First-principles data

Calculations on Pb at the Σ3 symmetric tilt boundary with (111) boundary plane and [1-10] tilt axis in fcc Cu (areal solute density 1/0.66 nm⁻²) with DFT (PBEsol) (remark: only its sign in r2SCAN was checked against measurements) yield a Rice-Wang change in work of separation per solute atom, solute at its most stable site on either fracture surface (negative if embrittling) of -2.31 eV.